PBEsol on r²SCAN geometries gives Bi dissolved in TaSi2 (P6222, #180) (Δμi ≤ 0 and vacancy E_f ≥ 0 as the only bounds on the rich limits, no limits from other compounds) (remark: the same calculation in r2SCAN missed its lab check) a Q (V_Si mechanism, equilibrium, Ta-rich, from the most stable site) of 1.97 eV and a Q (V_Si mechanism, equilibrium, Si-rich, from the most stable site) of 2.84 eV. PBEsol on r²SCAN geometries predicts that Au dissolved in TiSi2 (Cmcm, #63) (Δμi ≤ 0 and vacancy E_f ≥ 0 as the only bounds on the rich limits, no limits from other compounds) (remark: the same calculation in r2SCAN missed its lab check) has a Q (V_Si mechanism, equilibrium, Ti-rich, from the most stable site) of 1.30 eV and a Q (V_Si mechanism, equilibrium, Si-rich, from the most stable site) of 2.31 eV. PBEsol on r²SCAN geometries gives dissolved Fe in RuSi (Pm-3m) (rich limits set by the pure elements or spontaneous vacancies, ignoring other compounds) (remark: the same calculation in r2SCAN missed its lab check) a Q (V_Si mechanism, equilibrium, Ru-rich, from the most stable site) of 3.56 eV and a Q (V_Si mechanism, equilibrium, Si-rich, from the most stable site) of 6.32 eV. RPBE on r²SCAN geometries gives Ga dissolved in NbSi2 (P6222, #180) (Δμi ≤ 0 and vacancy E_f ≥ 0 as the only bounds on the rich limits, no limits from other compounds) (remark: the same calculation in r2SCAN missed its lab check) a Q (V_Si mechanism, equilibrium, Nb-rich, from the most stable site) of 2.19 eV and a Q (V_Si mechanism, equilibrium, Si-rich, from the most stable site) of 2.98 eV.